First-principles data

HSE predicts that trigonal potassium bismuth magnesium fluoride KBiMgF<sub>6</sub> (P-31c, trigonal) has a theoretical minimum direct band gap of 6.22 eV, a theoretical E<sub>g</sub> (with SOC) of 5.35 eV and a theoretical lowest direct bandgap including spin-orbit interaction of 5.52 eV.
r²SCAN predicts that monoclinic MnP<sub>2</sub>S<sub>6</sub> (C2/c, monoclinic) has a nearest-neighbour P–S distance of 1.98 Å and a nearest-neighbour Mn–S distance of 2.40 Å.
r²SCAN gives CaAl3 (P63/mmc) a smallest aluminum–aluminum separation d<sub>min</sub> of 2.72 Å and a nearest-neighbour Ca–Al distance of 3.23 Å.
r²SCAN predicts that orthorhombic LiBC<sub>4</sub>O<sub>8</sub> (Pnma, orthorhombic) has an effective mass of electrons along the crystallographic a axis of 4.4 m₀, an electron effective mass along b of 5.1 m₀ and a conduction-band effective mass along c of 28 m₀.
r²SCAN+rVV10 gives C16H16N2O2Pd (P21/c) a 2p orbital population per C atom (occupied states) of 2.7, a C 2p-band center vs. VBM (occupied states) of -5.64 eV, a 2p orbital population per O atom (occupied states) of 4.7 and an O 2p-band center vs. VBM (occupied states) of -4.79 eV.
r²SCAN gives trigonal lithium lanthanum antimonide Li<sub>3</sub>LaSb<sub>2</sub> (P-3m1, trigonal) an energy above the ground-state hull of 0.0 meV per atom, a cohesive energy E<sub>c</sub> of 3.33 eV/atom, a density of 4.80 g/cc and a heat of formation with spin-orbit effects included of -1.036 eV/atom.
r²SCAN shifted to the HSE06 gap gives orthorhombic LiHfCO<sub>7</sub>P (Pmn2<sub>1</sub>, orthorhombic) a zero-frequency electronic refractive index of 1.51, an electronic contribution to the dielectric constant of 2.28, an index of refraction n for 589 nm light of 1.52, a birefringence Δn at long wavelengths of 0.046, a Δn at 589 nm of 0.048 and a V<sub>d</sub> of 57.
r²SCAN gives tetragonal AgLiSO<sub>4</sub> (I-4, tetragonal) a nearest-neighbour S–O distance of 1.48 Å, a nearest-neighbour Li–O distance of 1.95 Å and a nearest-neighbour Ag–O distance of 2.39 Å.
r²SCAN gives rhombohedral La<sub>8</sub>CO<sub>4</sub>N<sub>3</sub> (R-3m, rhombohedral) an interband contribution to ε<sub>2</sub> at 0.5 eV of 1.1, an interband contribution to ε<sub>2</sub> at 0.75 eV of 0.45, an interband contribution to ε<sub>2</sub> at 1 eV of 0.32, an interband contribution to ε<sub>2</sub> at 1.25 eV of 0.45, an interband contribution to ε<sub>2</sub> at 1.5 eV of 1.7 and an interband contribution to ε<sub>2</sub> at 2 eV of 1.7.
r²SCAN predicts that orthorhombic Zr<sub>3</sub>GeAs<sub>2</sub> (Immm, orthorhombic) has a 4s orbital population per As atom (occupied states) of 1.5, an As 4s-band center vs. E<sub>F</sub> (occupied states) of -11.94 eV, a 4p orbital population per As atom (occupied states) of 3.8 and an As 4p-band center vs. E<sub>F</sub> (occupied states) of -3.99 eV.
r²SCAN gives tetragonal titanium nickel gallium antimonide Ti<sub>2</sub>Ni<sub>2</sub>GaSb (I-42d, tetragonal) an electron DOS effective mass of 1.6 m₀, a N<sub>C</sub> (300 K) of 5.3e+19 cm⁻³, an energy distance from the lowest conduction band to the next of 0.00 eV, a hole effective mass m<sub>h</sub>* of 1.5 m₀, a hole DOS mass m<sub>dh</sub> of 5.8 m₀ and an effective valence band density of states (300 K) of 3.5e+20 cm⁻³.
r²SCAN+U gives monoclinic PbFe<sub>3</sub>P<sub>4</sub>O<sub>14</sub> (P2<sub>1</sub>/c, monoclinic) a 6s orbital population per Pb atom (occupied states) of 2.0, a Pb 6s-band center vs. VBM (occupied states) of -6.70 eV, a 6p orbital population per Pb atom (occupied states) of 0.8, a Pb 6p-band center vs. VBM (occupied states) of -5.41 eV, a 3d orbital population per Fe atom (occupied states) of 6.2 and a Fe 3d-band center vs. VBM (occupied states) of -3.31 eV.
r²SCAN gives tetragonal yttrium rhodium silver germanide Y<sub>2</sub>Rh<sub>5</sub>AgGe<sub>2</sub> (P4/mbm, tetragonal) an interband contribution to ε<sub>2</sub> at 3 eV of 11 and an interband contribution to ε<sub>2</sub> at 5 eV of 7.7.
HSE predicts that trigonal bismuth selenide Bi<sub>2</sub>Se (P-3m1, trigonal) has a theoretical E<sub>g</sub> (with SOC) of 0.00 eV.
r²SCAN+rVV10 predicts that C11H9F2N3O2 (P21) has an average net Bader charge per C atom of 0.40 e, an average net Bader charge per H atom of 0.10 e, an average net Bader charge per O atom of -1.19 e, an average net Bader charge per N atom of -0.52 e and an average net Bader charge per F atom of -0.69 e.
r²SCAN gives orthorhombic intermetallic HfCo<sub>2</sub>Sn<sub>2</sub> (Pmmn, orthorhombic) a net spin moment of 0.14 Bohr magnetons per atom.
r²SCAN+rVV10 gives cubic intermetallic LaRh<sub>4</sub>Bi<sub>12</sub> (Im-3, cubic) a volume-normalised absorption cross-section of a small spherical particle in water over 400–700 nm of 12 μm²/μm³ and a volume-normalised absorption cross-section of a small spherical particle in water over 700–1350 nm of 3.3 μm²/μm³.
r²SCAN+rVV10 predicts that rhombohedral GdK<sub>3</sub>Br<sub>3</sub>Cl<sub>3</sub> (R3, rhombohedral) has an elastic tensor component C<sub>15</sub> of -1.0 GPa.
r²SCAN predicts that tetragonal intermetallic V<sub>3</sub>Mo<sub>2</sub>Au (P4/mmm, tetragonal) has an elastic tensor component C<sub>11</sub> of 351 GPa, an elastic tensor component C<sub>12</sub> of 129 GPa, an elastic tensor component C<sub>13</sub> of 131 GPa, an elastic tensor component C<sub>33</sub> of 293 GPa, an elastic tensor component C<sub>44</sub> of 68.7 GPa and an elastic tensor component C<sub>66</sub> of 78.2 GPa.
r²SCAN+rVV10 predicts that Cs2K3CuAs2 (P63/mmc) has a 4s orbital population per As atom (occupied states) of 1.8, an As 4s-band center vs. VBM (occupied states) of -9.35 eV, a 4p orbital population per As atom (occupied states) of 4.7 and an As 4p-band center vs. VBM (occupied states) of -1.16 eV.
r²SCAN+rVV10 shifted to the HSE06 gap predicts that monoclinic Ge<sub>2</sub>SiSe<sub>6</sub> (C2/c, monoclinic) has a n (λ = 589 nm, E at 13° to c) of 2.88, a refractive index at 589 nm for light polarized along b of 3.04 and a n(589 nm) at 12° from the a axis of 3.07.
r²SCAN+rVV10 predicts that triclinic BaAs<sub>2</sub>F<sub>12</sub> (P1, triclinic) has a theoretical minimum direct band gap of 6.46 eV.
r²SCAN predicts that tetragonal intermetallic Y<sub>2</sub>MgIn<sub>9</sub> (P4/mmm, tetragonal) has a color coordinate L* of 91, a colour parameter a* of -1, a CIELAB b* of 3 and a CIE 1976 a,b chroma of 3.
r²SCAN gives orthorhombic intermetallic Sr<sub>2</sub>AgZn<sub>5</sub> (Cmcm, orthorhombic) an average net Bader charge per Sr atom of 1.36 e, an average net Bader charge per Ag atom of -0.92 e and an average net Bader charge per Zn atom of -0.36 e.